Simulation summary

DFT (r2SCAN) gives GdY15O24 (C2, No. 5) a mn* at 9° to the bc-plane normal of 0.62 m_0 and an electron mass transverse to that direction of 0.61 m_0.
DFT (r2SCAN) gives Fr2GeF6 (P-3m1, No. 164) an ab-plane effective electron mass of 0.47 m_0 and an effective mass of electrons along the crystallographic c axis of 0.44 m_0.
DFT (r2SCAN) predicts that Ac2O2(CN2) (P-3m1, No. 164) has an ab-plane effective electron mass of 0.51 m_0 and an effective mass of electrons along the crystallographic c axis of 0.66 m_0.
r2SCAN+rVV10 gives B4O5F2 (C2/m) an effective electron mass in the b direction of 0.60 m_0, an electron effective mass at 8° from the a axis of 1.1 m_0 and an effective electron mass at 8° to the ab-plane normal of 2.5 m_0.
r2SCAN+rVV10 predicts that TlAuPuSe3 (Cmcm, No. 63) has an electron effective mass along a of 3.6 m_0, an effective mass of electrons along the crystallographic c axis of 14 m_0 and an effective electron mass in the b direction of 40 m_0.
r2SCAN+rVV10 predicts that SnS (Cmcm) has an electron effective mass along a of 0.35 m_0, an effective electron mass in the b direction of 0.35 m_0 and an effective mass of electrons along the crystallographic c axis of 0.88 m_0. In experiments on SnS (Pnma), the electron mass is 0.45 m_e (density-of-states, approximate). In experiments on SnS (orthorhombic, Pnma), the electron mass is 0.45 m_e (density-of-states).
DFT (r2SCAN) gives CoRhTiSe4 (Cm, No. 8) an effective electron mass at 9° to the ab-plane normal of 0.35 m_0, an effective electron mass in the b direction of 0.46 m_0 and an electron effective mass at 9° from the a axis of 1.9 m_0.
r2SCAN+rVV10 predicts that C10H10ClN3O2S (P-1, No. 2) has an electron effective mass at 15° from the a axis of 3.7 m_0 and an effective electron mass at 18° to the ab-plane normal of 6.2 m_0.
DFT (r2SCAN) gives Rb2Pb(SeO4)2 (R-3m, No. 166) an ab-plane effective electron mass of 0.45 m_0 and an effective mass of electrons along the crystallographic c axis of 2.9 m_0.
r2SCAN+rVV10 predicts that Li2Pb3USe6 (C2/m, No. 12) has a mn* at 4° to the bc-plane normal of 8.6 m_0, an effective electron mass in the b direction of 8.9 m_0 and an electron effective mass me* at 4° from c of 18 m_0.
r2SCAN+rVV10 gives Rb4Au2ICl (P2/m, No. 10) an effective electron mass in the b direction of 0.47 m_0, an electron effective mass along a of 0.52 m_0 and a me* (⊥ ab) of 0.78 m_0.
r2SCAN+U gives Mg3Mn3(AsO4)4 (P2_1/c, No. 14) an effective electron mass at 28° to the [101] direction of 0.43 m_0, an effective electron mass in the b direction of 0.44 m_0 and an effective electron mass at 8° to the [10−1] direction of 0.46 m_0.
DFT (r2SCAN) predicts that RbBrF2 (R-3m, No. 166) has an ab-plane effective electron mass of 1.7 m_0 and an effective mass of electrons along the crystallographic c axis of 0.79 m_0.
DFT (r2SCAN) gives CmVS3 (Pnma, No. 62) an effective electron mass in the b direction of 0.79 m_0, an electron effective mass along a of 0.83 m_0 and an effective mass of electrons along the crystallographic c axis of 0.93 m_0.
r2SCAN+U predicts that Ca2CrRuO6 (P2_1/c, No. 14) has an effective electron mass in the b direction of 1.4 m_0, a me* (⊥ bc) of 1.5 m_0 and an effective mass of electrons along the crystallographic c axis of 1.6 m_0.
DFT (r2SCAN) predicts that CuPdP2O7 (C2/c, No. 15) has an effective electron mass at 6° to the [101] direction of 1.5 m_0, an effective electron mass in the b direction of 2.7 m_0 and an effective electron mass at 20° to the [10−1] direction of 3.1 m_0.
DFT (r2SCAN) gives SrAg2S2 (P-3m1, No. 164) an ab-plane effective electron mass of 0.22 m_0 and an effective mass of electrons along the crystallographic c axis of 0.21 m_0.
DFT (r2SCAN) gives natrotantite (Na2Ta4O11) an ab-plane effective electron mass of 2.2 m_0 and an effective mass of electrons along the crystallographic c axis of 1.5 m_0.
r2SCAN+rVV10 gives WMo2Te4Se2 (P-6m2, No. 187) an ab-plane effective electron mass of 0.31 m_0.
r2SCAN+rVV10 predicts that As2Se2S (R3m, No. 160) has an ab-plane effective electron mass of 0.16 m_0 and an effective mass of electrons along the crystallographic c axis of 0.86 m_0.
DFT (r2SCAN) gives Nb2Pt3S8 (Pbam) an effective mass of electrons along the crystallographic c axis of 0.22 m_0, an effective electron mass in the b direction of 3.2 m_0 and an electron effective mass along a of 5.5 m_0.
r2SCAN+rVV10 predicts that Rb3CrNp2S6 (C2/m) has an electron effective mass along a of 2.1 m_0 and an effective electron mass in the b direction of 4.6 m_0.
r2SCAN+rVV10 predicts that Rb3PrPm2Te6 (C2/m, No. 12) has an effective electron mass in the b direction of 0.42 m_0, an electron effective mass along a of 0.42 m_0 and a me* (⊥ ab) of 0.72 m_0.
r2SCAN+rVV10 predicts that K3Y3NpSe8 (R-3m, No. 166) has an ab-plane effective electron mass of 2.8 m_0.